Calculated properties

Q: What does HSE06 hybrid DFT give for Ga replacing Y (Ga_Y) in C-type Y2O3 (on the 8a site with 6 O neighbours at a mean 2.28 Å, with the pure elements as reservoirs) (remark: a hybrid suits this metal reservoir poorly; not checked against measurements)?
A: The defect formation energy with EF halfway between the VBM and CBM is 5.75 eV, the defect charge state q (EF at midgap) is 0.00 e, the defect formation energy at the valence band maximum (q = 0) is 5.75 eV and the defect formation energy at the valence band maximum (q = -2) is 14.99 eV.

Task: estimate the HSE06 hybrid DFT result for a Cr interstitial defect (Cr_i) in As2Se3 (space group C2/m, monoclinic) (with the pure elements as reservoirs) (remark: a lower state may be missing; a hybrid suits this metal reservoir poorly; not checked against measurements).
Answer: defect formation energy with EF halfway between the VBM and CBM -0.46 eV, defect charge state q (EF at midgap) 2 e, defect formation energy at the valence band maximum (q = +3) -1.69 eV, defect formation energy at the valence band maximum (q = +2) -1.48 eV and defect formation energy at the valence band maximum (q = 0) -0.08 eV

Task: estimate the rev-vdW-DF2 with HSE06 band edges result for Gd replacing Al (Gd_Al) in 2H-AlN (with the pure elements as reservoirs) (remark: not converged with the cell's size; the guest's 4f shell is frozen; not checked against measurements).
Answer: defect formation energy with EF halfway between the VBM and CBM 2.09 eV and defect charge state q (EF at midgap) 0.00 e

Q: What does r²SCAN with HSE06 band edges give for S on O's site in hexagonal La2O3 (space group P-3m1) (on the 1a site with 6 La + 6 O neighbours at a mean 2.94 Å, with the pure elements as reservoirs) (remark: not checked against measurements)?
A: The defect formation energy with EF halfway between the VBM and CBM is 2.21 eV and the defect charge state q (EF at midgap) is 0.00 e.

Task: estimate the HSE06 hybrid DFT result for Te replacing Se (Te_Se) in 2H-WSe2 (space group P63/mmc, hexagonal) (with the pure elements as reservoirs) (remark: not checked against measurements).
Answer: defect formation energy with EF halfway between the VBM and CBM 0.89 eV, defect charge state q (EF at midgap) 0.00 e and defect formation energy at the valence band maximum (q = 0) 0.89 eV

Task: estimate the rev-vdW-DF2 with HSE06 band edges result for Zn-site B in zincite (ZnO) (with the pure elements as reservoirs) (remark: not checked against measurements).
Answer: defect formation energy with EF halfway between the VBM and CBM -2.38 eV and defect charge state q (EF at midgap) 1 e

Q: What does r²SCAN with HSE06 band edges give for Al on Ti's site in tetragonal BaTiO3 (space group P4mm) (with the pure elements as reservoirs) (remark: the perfect host is probably unstable at 0 K; not checked against measurements)?
A: The defect formation energy with EF halfway between the VBM and CBM is 2.42 eV and the defect charge state q (EF at midgap) is -1 e.

Q: What does r²SCAN with HSE06 band edges give for Co replacing Y (Co_Y) in YAl3N4 (space group Cm, monoclinic) (an ordered alloy, with the pure elements as reservoirs) (remark: not checked against measurements)?
A: The defect formation energy with EF halfway between the VBM and CBM is 2.78 eV and the defect charge state q (EF at midgap) is 0.00 e.

Q: What does r²SCAN with HSE06 band edges give for a Li interstitial defect (Li_i) in cassiterite (SnO2) (with the pure elements as reservoirs) (remark: a lower state may be missing; not checked against measurements)?
A: The defect formation energy with EF halfway between the VBM and CBM is -2.99 eV and the defect charge state q (EF at midgap) is 1 e.

Q: What does rev-vdW-DF2 with HSE06 band edges give for Zn replacing Sb (Zn_Sb) in rhombohedral Sb2Te3 (space group R-3m, rhombohedral) (with the pure elements as reservoirs) (remark: an unsure finite-size correction; not checked against measurements)?
A: The defect formation energy with EF halfway between the VBM and CBM is -0.34 eV and the defect charge state q (EF at midgap) is -1 e.

Task: estimate the r²SCAN with HSE06 band edges result for a Ru interstitial defect (Ru_i) in cubic GaP (with the pure elements as reservoirs) (remark: a lower state may be missing; not checked against measurements).
Answer: defect formation energy with EF halfway between the VBM and CBM 3.06 eV and defect charge state q (EF at midgap) 0.00 e

Task: estimate the r²SCAN+rVV10 with HSE06 band edges result for Cl replacing Se (Cl_Se) in cadmoselite (CdSe) (with the pure elements as reservoirs) (remark: not checked against measurements).
Answer: defect formation energy with EF halfway between the VBM and CBM -0.85 eV and defect charge state q (EF at midgap) 1 e

Q: What does rev-vdW-DF2 with HSE06 band edges give for an Ag interstitial defect (Ag_i) in rutile (TiO2) (with the pure elements as reservoirs) (remark: a lower state may be missing; the guest may have taken a host atom's site; not checked against measurements)?
A: The defect formation energy with EF halfway between the VBM and CBM is 3.23 eV and the defect charge state q (EF at midgap) is 1 e.

Q: What does r²SCAN with HSE06 band edges give for In replacing Zn (In_Zn) in zinc-blende ZnSe (space group F-43m, cubic) (with the pure elements as reservoirs) (remark: not checked against measurements)?
A: The defect formation energy with EF halfway between the VBM and CBM is 0.43 eV and the defect charge state q (EF at midgap) is 1 e.

Task: estimate the rev-vdW-DF2 with HSE06 band edges result for Ti replacing Be (Ti_Be) in wurtzite BeO (with the pure elements as reservoirs) (remark: not checked against measurements).
Answer: defect formation energy with EF halfway between the VBM and CBM 3.96 eV and defect charge state q (EF at midgap) 1 e

Q: What does HSE06 hybrid DFT give for a Cu interstitial defect (Cu_i) in alpha-AlF3 (space group R-3c, rhombohedral) (with the pure elements as reservoirs) (remark: a lower state may be missing; not checked against measurements)?
A: The defect formation energy with EF halfway between the VBM and CBM is 2.05 eV, the defect charge state q (EF at midgap) is 1 e, the defect formation energy at the valence band maximum (q = +2) is -6.18 eV, the defect formation energy at the valence band maximum (q = +1) is -3.21 eV, the defect formation energy at the valence band maximum (q = 0) is 5.83 eV and the defect formation energy at the valence band maximum (q = -1) is 15.12 eV.

Task: estimate the r²SCAN with HSE06 band edges result for interstitial Li in alpha-TeO2 (space group P41212) (with the pure elements as reservoirs) (remark: a lower state may be missing; not checked against measurements).
Answer: defect formation energy with EF halfway between the VBM and CBM -2.09 eV and defect charge state q (EF at midgap) 1 e

Task: estimate the HSE06 hybrid DFT result for W on Mo's site in 2H-MoSe2 (space group P63/mmc) (with the pure elements as reservoirs) (remark: a hybrid suits this metal reservoir poorly; not checked against measurements).
Answer: defect formation energy with EF halfway between the VBM and CBM 0.35 eV, defect charge state q (EF at midgap) 0.00 e and defect formation energy at the valence band maximum (q = 0) 0.35 eV

Task: estimate the HSE06 hybrid DFT result for N on O's site in HfO2 (space group P42/nmc) (with the pure elements as reservoirs) (remark: not checked against measurements).
Answer: defect formation energy with EF halfway between the VBM and CBM 4.26 eV, defect charge state q (EF at midgap) -1 e, defect formation energy at the valence band maximum (q = +4) -3.44 eV, defect formation energy at the valence band maximum (q = +3) -1.48 eV, defect formation energy at the valence band maximum (q = +1) 2.70 eV and defect formation energy at the valence band maximum (q = -1) 7.42 eV

Task: estimate the rev-vdW-DF2 with HSE06 band edges result for a P interstitial defect (P_i) in B4C (space group Cm, monoclinic) (with the pure elements as reservoirs) (remark: a lower state may be missing; not checked against measurements).
Answer: defect formation energy with EF halfway between the VBM and CBM 6.36 eV and defect charge state q (EF at midgap) 0.00 e

Task: estimate the HSE06 hybrid DFT result for Ir replacing Ge (Ir_Ge) in zinc-blende GeSi (with the pure elements as reservoirs) (remark: not converged with the cell's size; a hybrid suits this metal reservoir poorly; not checked against measurements).
Answer: defect formation energy with EF halfway between the VBM and CBM 0.39 eV, defect charge state q (EF at midgap) 0.00 e, defect formation energy at the valence band maximum (q = +1) 0.08 eV, defect formation energy at the valence band maximum (q = 0) 0.39 eV and defect formation energy at the valence band maximum (q = -1) 1.10 eV

Task: estimate the r²SCAN+rVV10 with HSE06 band edges result for Mg replacing Ga (Mg_Ga) in GaSb-I (with the pure elements as reservoirs) (remark: an unsure finite-size correction; not checked against measurements).
Answer: defect formation energy with EF halfway between the VBM and CBM 0.02 eV and defect charge state q (EF at midgap) -1 e

Task: estimate the HSE06 hybrid DFT result for Ru replacing Al (Ru_Al) in InAl7N8 (space group Cm, monoclinic) (an ordered alloy, on the 4b site with 4 N neighbours at a mean 1.90 Å, with the pure elements as reservoirs) (remark: a hybrid suits this metal reservoir poorly; not checked against measurements).
Answer: defect formation energy with EF halfway between the VBM and CBM 5.86 eV, defect charge state q (EF at midgap) 1 e, defect formation energy at the valence band maximum (q = +2) 2.78 eV, defect formation energy at the valence band maximum (q = +1) 3.59 eV, defect formation energy at the valence band maximum (q = 0) 6.04 eV and defect formation energy at the valence band maximum (q = -1) 9.24 eV

Q: What does r²SCAN+rVV10 with HSE06 band edges give for interstitial Na in GeAsSe (space group Pnna) (with the pure elements as reservoirs) (remark: a lower state may be missing; not checked against measurements)?
A: The defect formation energy with EF halfway between the VBM and CBM is -1.23 eV and the defect charge state q (EF at midgap) is 1 e.

Q: What does HSE06 hybrid DFT give for substitutional Ba (Ba_Si) in diamond cubic Si (space group Fd-3m, cubic) (with the pure elements as reservoirs) (remark: not converged with the cell's size; not checked against measurements)?
A: The defect formation energy with EF halfway between the VBM and CBM is 3.70 eV, the defect charge state q (EF at midgap) is 0.00 e, the defect formation energy at the valence band maximum (q = +1) is 3.25 eV, the defect formation energy at the valence band maximum (q = 0) is 3.70 eV and the defect formation energy at the valence band maximum (q = -1) is 4.50 eV.

Q: What does rev-vdW-DF2 with HSE06 band edges give for Sc replacing Ga (Sc_Ga) in ZnInGaO4 (space group R3m, rhombohedral) (with the pure elements as reservoirs) (remark: not checked against measurements)?
A: The defect formation energy with EF halfway between the VBM and CBM is -3.77 eV and the defect charge state q (EF at midgap) is 0.00 e.

Task: estimate the rev-vdW-DF2 with HSE06 band edges result for O replacing Te (O_Te) in hexagonal MoTe2 (with the pure elements as reservoirs) (remark: not checked against measurements).
Answer: defect formation energy with EF halfway between the VBM and CBM -1.64 eV and defect charge state q (EF at midgap) 0.00 e

Task: estimate the r²SCAN with HSE06 band edges result for S replacing N (S_N) in α-Si3N4 (on the 6c site with 3 Si neighbours at a mean 1.73 Å, with the pure elements as reservoirs) (remark: not converged with the cell's size; not checked against measurements).
Answer: defect formation energy with EF halfway between the VBM and CBM 4.15 eV and defect charge state q (EF at midgap) 1 e

Task: estimate the r²SCAN with HSE06 band edges result for Al on B's site in cubic BAs (space group F-43m) (with the pure elements as reservoirs) (remark: not checked against measurements).
Answer: defect formation energy with EF halfway between the VBM and CBM 1.05 eV and defect charge state q (EF at midgap) 0.00 e

Q: What does rev-vdW-DF2 with HSE06 band edges give for Sb on P's site in zinc-blende InP (space group F-43m) (with the pure elements as reservoirs) (remark: not checked against measurements)?
A: The defect formation energy with EF halfway between the VBM and CBM is 0.77 eV and the defect charge state q (EF at midgap) is 0.00 e.

Q: What does HSE06 hybrid DFT give for interstitial Ag in α-Al2O3 (space group R-3c) (with the pure elements as reservoirs) (remark: a lower state may be missing; the guest may have taken a host atom's site; not checked against measurements)?
A: The defect formation energy with EF halfway between the VBM and CBM is 9.15 eV, the defect charge state q (EF at midgap) is 1 e, the defect formation energy at the valence band maximum (q = +4) is 0.97 eV, the defect formation energy at the valence band maximum (q = +3) is 1.15 eV, the defect formation energy at the valence band maximum (q = +2) is 2.64 eV and the defect formation energy at the valence band maximum (q = +1) is 5.10 eV.

Q: What does rev-vdW-DF2 with HSE06 band edges give for Ru on C's site in 4H-SiC (space group P63mc) (on the 2a site with 4 Si neighbours at a mean 1.89 Å, with the pure elements as reservoirs) (remark: not converged with the cell's size; not checked against measurements)?
A: The defect formation energy with EF halfway between the VBM and CBM is 5.12 eV and the defect charge state q (EF at midgap) is 0.00 e.